{"compound": "hydroxylated α-Al₂O₃(0001) slab carrying 15.3 bridging OH groups per square nanometer of surface", "system": "F atom (bonded to Ga; accepting an H bond from O; one of 3 alike) of intact adsorbed GaF3, coverage 0.73 per nm²", "method": "r2SCAN ΔSCF on r2SCAN+rVV10 geometries", "remark": "its lab check passed, but had no case like this", "core-level F 1s binding energy (from the vacuum level of the adsorbate-free surface, calibrated to one measured line) [eV]": 689.65}
{"compound": "bare Ru(0001)", "system": "F atom (bonded to C; one of 3 alike) of intact adsorbed CF3, coverage 0.99 per nm²", "method": "RPBE ΔSCF on r2SCAN+rVV10 geometries", "remark": "its lab check passed, but had no case like this", "core-level F 1s binding energy (from the Fermi level, calibrated to one measured line) [eV]": 685.78}
{"compound": "clean (110) surface of tungsten", "system": "F atom (bonded to 3 W of the surface; one of 2 alike) of reacted SF6 (split into FS (on W) and 5 × F (on W)), coverage 0.88 per nm²", "method": "r2SCAN ΔSCF on r2SCAN+rVV10 geometries", "remark": "its lab check passed, but had no case like this; other products may be lower", "core-level F 1s binding energy (from the Fermi level, calibrated to one measured line) [eV]": 684.64}
{"compound": "Si₃N₄ (amorphous, 4.3 NH₂ + 4.3 NH per nm²)", "system": "F atom (bonded to Si of the surface) of reacted SiF4 (split into F3Si (on N) and F (on Si)), coverage 0.86 per nm²", "method": "r2SCAN ΔSCF on r2SCAN+rVV10 geometries", "remark": "its lab check passed, but had no case like this; one small patch, and a learned potential made the glass; the surface is metastable, as it has a lower form; other products may be lower", "core-level F 1s binding energy (from the vacuum level of the adsorbate-free surface, calibrated to one measured line) [eV]": 689.84}